gas-phase dissociative ionization e⁻ + TeCl(NMe2) → TeCl⁺ + NMe2 + 2 e⁻ by B2GP-PLYP-D3(BJ)//ωB97X-D3(BJ) (remark: not checked against measurements) → reaction threshold energy from thermochemistry at 0 K 10.82 eV
Cl-atom loss on electron ionization of gaseous SnCl4(OH2) (products: SnCl3(OH2)⁺ + Cl + 2 e⁻) by r2SCAN-D4//ωB97X-D3(BJ) (remark: not checked against measurements) → reaction threshold energy from thermochemistry at 0 K 10.86 eV
gas-phase dissociative electron attachment e⁻ + AlMe2(SiCl3) → AlMe2⁻ + SiCl3 by B2GP-PLYP-D3(BJ)//ωB97X-D3(BJ) (remark: not checked against measurements) → reaction threshold energy from thermochemistry at 0 K 2.37 eV
the gas-phase ion-pair formation e⁻ + SeHPh → SePh⁺ + H⁻ + e⁻ by PBE0-D3(BJ)//ωB97X-D3(BJ) (remark: not checked against measurements) → reaction threshold energy from thermochemistry at 0 K 10.51 eV
gas-phase dissociative ionization e⁻ + AlH2(hmds) → AlH2 + hmds⁺ (rearranged) + 2 e⁻, hmds: bis(trimethylsilyl)amido by ωB97M-V//ωB97X-D3(BJ) (remark: not checked against measurements) → reaction threshold energy from thermochemistry at 0 K 10.42 eV
gas-phase dissociative electron attachment e⁻ + SiMeBr2 → SiMeBr + Br⁻ by ωB97M-V//ωB97X-D3(BJ) (remark: not checked against measurements) → reaction threshold energy from thermochemistry at 0 K -0.75 eV
the gas-phase dissociative ionization e⁻ + Li(OH) → Li + OH⁺ + 2 e⁻ by CCSD(T)//ωB97X-D3(BJ) (remark: not checked against measurements) → reaction threshold energy from thermochemistry at 0 K 17.35 eV
the gas-phase dissociative electron attachment e⁻ + AlCl2(NEtMe) → AlCl(NEtMe)⁻ + Cl by r2SCAN-D4//ωB97X-D3(BJ) (remark: not checked against measurements) → reaction threshold energy from thermochemistry at 0 K 3.44 eV
gas-phase ion-pair formation e⁻ + BMe(OtBu) → BMe⁺ + OtBu⁻ + e⁻ by PBE0-D3(BJ)//ωB97X-D3(BJ) (remark: not checked against measurements) → reaction threshold energy from thermochemistry at 0 K 11.76 eV
ionizing electron–In(CF3)2 collision in the gas phase that yields the In(CF3) cation, a neutral CF3 fragment and 2 free electrons by PBE0-D3(BJ)//ωB97X-D3(BJ) (remark: not checked against measurements) → reaction threshold energy from thermochemistry at 0 K 8.74 eV
gas-phase dissociative electron attachment e⁻ + RuMeCl2 → RuMeCl⁻ + Cl by ωB97M-V//ωB97X-D3(BJ) (remark: not checked against measurements) → reaction threshold energy from thermochemistry at 0 K 1.40 eV
the gas-phase dissociative ionization e⁻ + ZrCl3(NH2) → ZrCl3⁺ + NH2 + 2 e⁻ by ωB97M-V//ωB97X-D3(BJ) (remark: not checked against measurements) → reaction threshold energy from thermochemistry at 0 K 12.12 eV